Calculated properties

Q: What does RPBE on rescaled r²SCAN geometries give for a free-standing 3.11 nm thick (111) film of Ir (Fm-3m) (14 atomic layers, with 7.8 F atoms/nm² adsorbed in an ordered layer on the top face, 300 K, current along [10-1]) (remark: not checked against measurements)?
A: The ballistic conductance per unit width at E − EF = -0.2 eV is 58.3 G₀/nm, the ballistic conductance per unit width at E − EF = -0.1 eV is 58.2 G₀/nm, the ballistic conductance per unit width at E − EF = +0.1 eV is 58.6 G₀/nm and the ballistic conductance per unit width at E − EF = +0.2 eV is 57.4 G₀/nm.

Task: estimate the r²SCAN+rVV10 result for the ligand transfer F* + AlCl3 → Cl* + AlFCl2, which hands Cl to a top Zn atom (originally bonded to 5 F) on (110) ZnF₂ surface (surface area of 1.65 nm² per cell).
Answer: ZPE correction to the adsorption energy before reaction 0.04 eV and zero-point contribution to the reaction energy with reactants and products both at infinite separation 0.00 eV

Q: What does B2GP-PLYP-D3(BJ)//ωB97X-D3(BJ) give for gaseous Fe(iPr-amd)2 (name: bis(N,N'-diisopropylacetamidinato)iron) (remark: not checked against measurements)?
A: The vertical ionization energy is 6.29 eV and the AIE is 6.03 eV.

Task: estimate the transition-state theory on HSE06-D3(BJ)//r²SCAN+rVV10 with a CCSD(T) cluster correction result for the etch step (*O)SiF3 + H2O(g) → *OH + SiF3(OH)(g) (H2O breaking the last Si-O back bond; once the site has reacted with 3 HF) on bare α-quartz SiO₂(0001) closed by siloxane bridges (simulation cell of 1.44 nm²) (remark: r2SCAN+rVV10 missed its lab check on barriers).
Answer: log10 reaction rate (s⁻¹ per free site, from gas, 1 Torr, 25 °C) -13.8, log10 reaction rate (s⁻¹ per free site, from gas, 1 Torr, 250 °C) -7.1, log10 reaction rate (s⁻¹ per free site, from gas, 1 Torr, 600 °C) -3.3, log10 of the rate constant in s⁻¹ for reaction from the adsorbed state at 25 °C -11.6, log10 of the rate constant in s⁻¹ for reaction from the adsorbed state at 250 °C -1.5 and log10 of the rate constant in s⁻¹ for reaction from the adsorbed state at 600 °C 3.9

Q: What does r²SCAN molecular dynamics give for the recoil ejection of HfCl4 from the surface of bare a-HfO₂ modified by 2:1 Cl-for-O replacement (2.5/nm²) (outward-normal kick to the whole HfCl₄ group incl. shared ligands, 2 Hf-O and 4 Cl-Hf bonds to the surface, Hf 2.38 Å below the highest atom, 1.19 nm² cell, 0 K, one trajectory, 12.88 eV recoil) (remark: may be off, as the trajectory didn't conserve energy well; a learned potential made the glass)?
A: The normal kinetic energy of HfCl₄ at 20.04 fs is 10.32 eV, the normal kinetic energy of HfCl₄ at 41.04 fs is 6.86 eV, the normal kinetic energy of HfCl₄ at 71.04 fs is 3.84 eV, the normal kinetic energy of HfCl₄ at 107.04 fs is 2.35 eV, the normal kinetic energy of HfCl₄ at 155.04 fs is 1.36 eV and the normal kinetic energy of HfCl₄ at 215.04 fs is 0.91 eV.

Q: What does DFT-PBEsol give for the band of the C-C stretch of CH3 bonded to C (mixed with the N-C stretch of CH3 bonded to N; the 2nd highest in wavenumber of 3 such; 2 modes per cell) at the reacting site after the step Hf(NEtMe)4 → Hf(NEtMe)3* + NEtMe* on bare p(2x2) Ge(100) slab with buckled Ge–Ge dimers (in-plane cell area of 1.3 nm²) (remark: not checked against measurements; another conformer than in r2SCAN+rVV10; the product may have lower forms)?
A: The IR band intensity per simulation cell (electric field along the surface normal) is 25 km/mol.

Task: estimate the DD-r²SCAN result for C on Al's site in α-Al2O3 (R-3c) (net spin 1 μB at charge +2 and 0 μB at charge +1) (remark: such barriers missed their lab check, and real ones can be far lower).
Answer: Eb (Marcus), hole capture, q = +1 0.00 eV

Task: estimate the PBEsol on HSE06 geometries result for Au_Si–Liᵢ in diamond cubic Si (Fd3̄m) (charge 0, spin 1, about C3v symmetry, nucleus: Si with 4 Si at 2.36 Å, 5.95 Å from the atom with the most spin, mean of 6 alike) (remark: the ground state is unsure; the isotropic part lacks core polarization).
Answer: isotropic hyperfine constant a(²⁹Si) -10.9 MHz and anisotropic part b of the silicon-29 hyperfine interaction (where A∥ = a + 2b) -2.10 MHz

Task: estimate the r²SCAN+rVV10 result for the etch step (*Ge)(*GeF)(*Si)SiF + F2(g) → (*GeF)(*Si)SiF2 + *GeF (F2 breaking the Si-Ge back bond) on F/Si₀.₅Ge₀.₅(100)-(2×1) at a coverage of one F on each dimer atom (initial coordination shell of Si: F at 1.59 Å, Si at 2.35 Å, two Ge at 2.39 and 2.47 Å, rupture of the 2.39 Å bond, supercell area 1.22 nm²) (remark: one random arrangement of the alloy).
Answer: outward surface dipole change per cell from before to after the step, with any gas-phase product removed -0.08 e Å

Q: What does r²SCAN+rVV10 give for a substrate-free ZrO₂ film with a thickness of 8 cation layers, cut parallel to the (101) plane of the polar Pca21 crystal (polar axis: c, adsorbed HF: 3 per face, cell area: 37 Å²) (remark: not checked against measurements; the bare film is only metastable; it may have no barrier to the lower form; sensitive to the arrangement of H; only metastable)?
A: The ΔIP vs. bare film (bulk VBM reference, mean of both surfaces) is 0.08 eV.

Q: What does r²SCAN ΔSCF on r²SCAN+rVV10 geometries give for a surface Zn atom (bonded to 4 O, and to F of the adsorbate; 1.1 Å below the adsorbate-free surface's top heavy atom) beside intact adsorbed ClF3 on hydroxyl-covered wurtzite-type ZnO(0001) bearing 5.6 bridge-bonded OH groups per square nanometer (0.92 nm⁻² coverage) (remark: its lab check passed, but had no case like this; the slab has an unscreened polarization field; partly dissociated, with a bond stretched by over 18%; the slab's own field lowers the top's lines by roughly 0.2 eV against the substrate's; at best metastable, as a reacted form is lower; a bond of the surface opens)?
A: The Zn 2p3/2 BE shift from the substrate signal is 0.26 eV and the Zn 2p3/2 initial-state shift vs. the substrate line is -0.14 eV.

Q: What does DD-r²SCAN give for the Pt_Ga defect in cubic GaP (lowest-energy structure taken separately for each charge) (remark: the spin is unsure; not checked against measurements)?
A: The elastic dipole P at charge 0, with Pij = P δij (positive for expansion of the host) is -0.7 eV.

Task: estimate the PBE0-D3(BJ)//ωB97X-D3(BJ) result for the gas-phase protolysis Rh(C2H4)2(acac) + HBr → Rh(C2H4)2Br + Hacac (Hacac: acetylacetone (enol), acac: acetylacetonate) (remark: the same calculation in ωB97M-V missed its lab check on transition metals' reaction enthalpies).
Answer: ΔH of reaction at 298 K 26.8 kJ/mol

Task: estimate the HSE06 on r²SCAN geometries result for a Ga atom (bonded to 5 O; to 4 O without the defect; 2.60 Å from the defect) at interstitial H (charge -1; as a hydroxyl; nearest metals Ga at 2.4 Å, Ga at 2.5 Å, Ga at 2.6 Å, Ga at 2.6 Å and Ga at 2.9 Å) in amorphous ternary oxide containing gallium and zinc in a mole ratio of 5 to 1 (remark: such values missed their lab check; a learned potential made the glass; metals trap two of the electrons; includes a lasting rearrangement of the glass).
Answer: ⁷¹Ga QCC (C_Q) 25.4 MHz

Q: What does LAK with a full core hole on r²SCAN geometries give for the O atom (of those within 4 Å) whose 1s level changes most at an O vacancy (charge +2) in amorphous InGaZnO4 of low density (5.24 g/cm³) (remark: such values missed their lab check; a learned potential made the glass; some sites aren't minima in HSE06; most sites include a lasting rearrangement of the glass)?
A: The O K-edge XAS centroid (528–548 eV, 1 eV broadening, calibrated to the measured ZnO peak), averaged over the 3 sites bonded to 2 In and 2 Zn is 538.30 eV, the normalized first moment of the O K-edge absorption spectrum over 528–548 eV (1 eV broadening, calibrated to the measured ZnO peak, 5-site average for O bound to 1 In, 1 Ga and 1 Zn) is 538.33 eV, the O K-edge onset shift relative to the same atom without the defect, averaged over 35 sites is -0.32 eV, the chemical shift of the O K absorption edge onset relative to the same atom with no defect (bottom of the range over 35 sites) is -2.09 eV, the defect-induced shift of the O K-edge XAS onset for the same atom (highest of 35 sites) is 0.74 eV and the 1σ scatter of the energy shift of the O K-edge XAS onset over 35 sites is 0.65 eV.

Task: estimate the DFT-r2SCAN result for an O atom (bonded to 4 In; 1.92 Å from the defect) at an O vacancy (charge +2; the missing O was bonded to 3 In and 1 Zn; nearest metals In at 2.0 Å, Zn at 2.2 Å, In at 2.4 Å, In at 2.5 Å and In at 3.5 Å) in amorphous In-Zn oxide (In:Zn = 1:1) (remark: such values missed their lab check; a learned potential made the glass).
Answer: oxygen-17 quadrupolar coupling C_Q -2.81 MHz and asymmetry parameter of the nuclear quadrupole interaction 0.47